Crystal; Space group; Functional; Remark; Enthalpy of formation [eV per atom]
MgBrAt; C2/m; rVV10; -; -1.38
In3GaTeSe3; Pm; LDA; doubtful: it includes the strain energy of another functional's geometry; -0.42
Zr6MoAg; C2/m; r2SCAN; -; 0.00
Pd2Au3In2; C2/m; PBEsol; -; -0.33
Rb2TeBr3ClI2; Cm; AM05; doubtful: it includes the strain energy of another functional's geometry; -1.04
MnNiP; P4/nmm; r2SCAN; -; -0.58
CsHg2TlTe4; I222; PBEsol+D3(BJ); doubtful: it relaxed to a cell whose proportions differ from the given one's by over 8%; -0.24
La2TiMn3B4; C222; PBEsol; -; -0.24